DFT results

With rev-vdW-DF2, we obtain for the band of the N-C stretch of CH2 bonded to C and N (mixed with the N-C stretch of CH3 bonded to N; the highest in wavenumber of 3 such; one mode per cell) at the reacting site before the step O-H* + O-Hf(NEtMe)3* → (O)2Hf(NEtMe)2* + HNEtMe (earlier: Hf(NEtMe)4 binds at O-H and loses NEtMe as HNEtMe) on amorphous SiO2 with 4.1 OH per nm² (1.5 nm² cell) (remark: not checked against measurements; one small patch, and a learned potential made the glass) an infrared intensity (per cell, field normal to the surface) of 9.8 km/mol.